With PBE+D3(BJ), we obtain for AlBNAs [P-6m2, No. 187] (-0.5% isotropic strain within the (0001) plane) (remark: doubtful) a hole eff. mass (directional harmonic avg.) of 0.217 m_0.
With DFT (PBEsol), we obtain for zincblende SiGe [F-43m, No. 216] (-0.75% isotropic strain within the (001) plane) a hole eff. mass (directional harmonic avg.) of 0.145 m_0, an elastic strain energy of 1.146 meV/atom and a mean in-plane stress (negative in compression) of -1.148 GPa.